First-principles data

Within PBEsol, the In₅Sb₄Bi(112̄0) surface [R3m] (4.6 Å film) is found to have an ionization potential of 4.72 eV. ScIn₅Y₂N₈ [Pm] was studied in r2SCAN, where its density equals 7.245 g/cm³, its mean distance to the nearest neighbour equals 2.315 Å, its lattice constant a equals 5.730 Å, its lattice constant b equals 3.347 Å, its lattice constant c equals 11.02 Å and its β of the conventional cell equals 99.55 °.